Calculated properties

At the PET-MAD-S 1.6+D3(BJ) (machine-learned potential) level, In3Ga3Se4Te2 in Cm shows a bulk modulus of 28 GPa. According to DFT-r2SCAN, Mg2AgGaSeO3 in Cm has a bulk modulus of 90 GPa.